Calculated properties

r2SCAN+rVV10 gives a surface N atom (bonded to 5 Ti, and to Si of the adsorbate; 0.3 Å above the adsorbate-free surface's top heavy atom) beside intact adsorbed Si(nPr)(OMe)3 on TiN(100) (clean surface) (at a coverage of 0.56/nm²) a shortest N–Ti bond length of 2.20 Å, a distance from N to its farthest bonded Ti neighbor of 2.43 Å and a bond length between surface N and adsorbate Si of 1.78 Å.